A Cl atom (in Cl2Zr; bonded to Zr; one of 2 alike) of the adsorbed product of the step O-H* + O-ZrCl3* → (O)2ZrCl2* + HCl (earlier: ZrCl4 binds at O-H and loses Cl as HCl) on SiO₂ (amorphous, 4.1 surface OH per nm²) (coverage 0.69 per nm²) was studied in PBEsol ΔSCF on r2SCAN+rVV10 geometries (remark: its lab check passed, but had no case like this; one small patch, and a learned potential made the glass; the surface is metastable, as it has a lower form; the product may have lower forms), where its Cl 2p3/2 XPS peak position on a binding-energy scale zeroed at the adsorbate-free surface's vacuum level and calibrated with one measured line equals 205.17 eV.

A Cl atom (in ClMoO2; bonded to Mo) of the adsorbed product of the step MoO2Cl2 → MoO2Cl* + Cl* on bare Ru(0001) (coverage 0.99 per nm²) was studied in PBEsol ΔSCF on r2SCAN+rVV10 geometries (remark: its lab check passed, but had no case like this; the product may have lower forms), where its chlorine 2p3/2 electron binding energy below the Fermi level after calibration against a single experimental peak equals 198.46 eV.